Calculations on Ta₃LiO₈ (P2₁/c) with HSE yield a computed least direct gap of 5.32 eV.
With r²SCAN, we obtain for the (001) orthorhombic NiGe surface (Pnma) (spin polarization neglected) a work function of 4.6 eV.
Calculations on LiNO₃ (R-3c) with rev-vdW-DF2 yield a volume of 10 Å³/atom.
With r²SCAN, we obtain for CrScC₂ (P6₃/mmc) a shear modulus of 140 GPa and a Young's modulus of 338 GPa.
With the Boltzmann equation for a metal (r2SCAN, scaled by Ziman's formula, with PBEsol's spin-orbit correction), we obtain for SnV₈ (I4/mmm) a phonon-limited resistivity at 77 K by Ziman's formula in r2SCAN, with any correction for spin-orbit coupling of 10.30 μΩ cm.
Calculations on Ir₂Ra₃O₉ (R-3c) with r²SCAN yield a shear modulus of 31 GPa and a Young's modulus of 81 GPa.
Calculations on RuTm₃ (Pnma) with r²SCAN yield a bulk modulus of 70 GPa.
Calculations on Al₃CoO₆ (R3) with r²SCAN yield a density of 4.60 g/cm³, an energy above competing phases of 24 meV/atom and a cohesive energy of 6.04 eV/atom.